Computed values

[r2SCAN+rVV10] substrate-free ZrO2 film with a thickness of 8 cation layers, cut parallel to the (010) plane of the polar Pca21 crystal, c as the polar axis, lateral cell dimensions optimized, areas of the unrelaxed slab, no adsorbates (remark: not checked against measurements): surface energy per unit area (mean of both faces) = 2.08 J/m2, E_rel (reference: bulk monoclinic P21/c) = 470.2 meV per cation, bulk energy of the parent phase with respect to monoclinic P21/c bulk = 34.8 meV per cation, abs. face-to-face vacuum-level offset = 0.00 eV
[r2SCAN on r2SCAN+rVV10 geometries] substrate-free Hf0.5Zr0.5O2 film with a thickness of 6 cation layers, cut parallel to the (010) plane of the polar Pca21 crystal, (2×1) surface cell, no adsorbates, polar axis along [001], Hf and Zr on alternating planes (remark: not checked against measurements): surface energy per unit area (mean of both faces) = 1.76 J/m2, E_rel (reference: bulk monoclinic P21/c) = 542.3 meV per cation, bulk energy of the parent phase with respect to monoclinic P21/c bulk = 54.6 meV per cation, abs. face-to-face vacuum-level offset = 0.00 eV
[one-shot HSE06 on r2SCAN+rVV10 orbitals and geometries] vacuum-separated HfO2 (100) slab containing 3 cation layers and constructed from the monoclinic structure (space group P21/c), adsorbate-free (remark: not checked against measurements; it may have no barrier to the lower form; only metastable): surface energy per unit area (mean of both faces) = 2.17 J/m2, E_rel (reference: bulk monoclinic P21/c) = 1228.4 meV per cation